First-principles data

Hg₆S₂SeTe₃ [P3m1, #156] / PET-OMat-S (machine-learned potential) / lowest Γ-point phonon frequency excluding acoustic modes (imaginary reported as negative): 12.95 cm^-1
ScLiHfSe₄ [Imma, #74] / MACE-MPA-0+D3(BJ) (machine-learned potential) / compression modulus: 48 GPa